Calculated properties

Compound	Space group	Functional	Result
La$_2$Pd$_3$GaAs$_4$	P-4m2	r2SCAN	interband ε$_2$ at 0.5 eV 73; interband ε$_2$ at 0.75 eV 42; interband ε$_2$ at 1 eV 24; interband ε$_2$ at 1.25 eV 18; interband ε$_2$ at 1.5 eV 20; interband ε$_2$ at 2 eV 17
Ca$_2$GaSi	Amm2	r2SCAN	interband ε$_2$ at 3 eV 13; interband ε$_2$ at 5 eV 6.3
NiBO$_3$	R-3c	r2SCAN+U	interband ε$_2$ at 3 eV 2.7; interband ε$_2$ at 5 eV 1.7
Sr$_2$Cu$_5$Au$_{12}$	R-3m	r2SCAN	interband ε$_2$ at 3 eV 8.7; interband ε$_2$ at 5 eV 4.4
La$_6$Ru$_2$Au	C2/m	r2SCAN	interband ε$_2$ at 3 eV 13; interband ε$_2$ at 5 eV 8.0
NbPd$_6$Cu	P4/mmm	r2SCAN	interband ε$_2$ at 3 eV 20; interband ε$_2$ at 5 eV 5.6
SrMg$_2$Pt	Cmcm	r2SCAN	interband ε$_2$ at 3 eV 6.8; interband ε$_2$ at 5 eV 2.6
RhPdZn$_2$	P4/mmm	r2SCAN	interband ε$_2$ at 3 eV 10; interband ε$_2$ at 5 eV 5.3
VGaAl$_2$	I4/mmm	r2SCAN	interband ε$_2$ at 0.5 eV 14; interband ε$_2$ at 0.75 eV 16; interband ε$_2$ at 1 eV 17; interband ε$_2$ at 1.25 eV 14; interband ε$_2$ at 1.5 eV 16; interband ε$_2$ at 2 eV 26
LaScAgAl	F-43m	r2SCAN	interband ε$_2$ at 3 eV 15; interband ε$_2$ at 5 eV 4.0
HfNbB2	Amm2	r2SCAN	interband ε$_2$ at 0.5 eV 11; interband ε$_2$ at 0.75 eV 13; interband ε$_2$ at 1 eV 13; interband ε$_2$ at 1.25 eV 15; interband ε$_2$ at 1.5 eV 19; interband ε$_2$ at 2 eV 18
La$_4$Pd$_2$Cu$_5$	P2/m	r2SCAN	interband ε$_2$ at 3 eV 12; interband ε$_2$ at 5 eV 6.2
Sc$_3$Rh$_4$Ga$_8$	Fm-3m	r2SCAN	interband ε$_2$ at 0.5 eV 80; interband ε$_2$ at 0.75 eV 38; interband ε$_2$ at 1 eV 22; interband ε$_2$ at 1.25 eV 16; interband ε$_2$ at 1.5 eV 18; interband ε$_2$ at 2 eV 15
BaPt$_4$Sn$_2$	I4/mcm	r2SCAN	interband ε$_2$ at 3 eV 10; interband ε$_2$ at 5 eV 7.6
Y$_2$Au$_4$Ga$_3$Al	P-4m2	r2SCAN	interband ε$_2$ at 3 eV 10; interband ε$_2$ at 5 eV 6.9
Hf$_2$ZnAl$_5$	Pbam	r2SCAN	interband ε$_2$ at 0.5 eV 63; interband ε$_2$ at 0.75 eV 42; interband ε$_2$ at 1 eV 28; interband ε$_2$ at 1.25 eV 18; interband ε$_2$ at 1.5 eV 13; interband ε$_2$ at 2 eV 15